Computed values

DFT (PBEsol) run on TiLaKO4 (I4mm) finished: lattice parameter a = 3.844 angstrom, c-axis lattice parameter = 12.67 angstrom, mass per unit volume = 5.142 g/cm^3, nearest-neighbor distance averaged over all atoms = 2.102 angstrom
LAK run on SnGe (P6_3mc) (remark: doubtful: it includes the strain energy of another functional's geometry) finished: formation energy = 0.11 eV per atom
SevenNet-0 (machine-learned potential) run on ZnAuMn2 (P4/mmm) (remark: not the ground state) finished: lowest zone-center optical phonon frequency (negative if imaginary) = 100.5 cm-1
r²SCAN+D3(BJ) run on CsCl-type LiAu (Pm-3m) finished: volume per atom = 14.5 A^3/atom